Calculated properties

formula, symmetry, system, functional, result, experiment
LaYO3, P3m1, at 3 GPa, DFT-PBEsol, lowest optical phonon at the zone centre (negative if imaginary) 124.3 cm⁻¹; mean lattice thermal conductivity at 300 K 6.392 W/(m K); lattice thermal conductivity across the c axis at 300 K 6.266 W/(m K); lattice thermal conductivity along the c axis at 300 K 6.646 W/(m K); mean lattice thermal conductivity at 300 K with a single isotope of each element 6.394 W/(m K), -
B1 magnesium monosulfide, -, -, DFT-PBEsol, lattice constant a 5.178 Å; density 2.696 g/cm³; mean distance to the nearest neighbour 2.589 Å; mean distance from S to its 6 nearest neighbours 2.589 Å, "a = 5.19 Å (NaCl, 298 K), density = 2.68 g/cm³ (pycnometry)"
rock-salt lead monoselenide, -, -1.5% (111) biaxial strain, PET-MAD-S 1.6 (machine-learned potential), "energy relative to the unstrained cell 2.270 meV/atom; mean in-plane stress, positive in tension -0.851 GPa", -
Nb2HfC, P6_3/mmc, -, DFT (LDA), density of states within about 0.2 eV of the Fermi level 0.999 states/eV per atom, -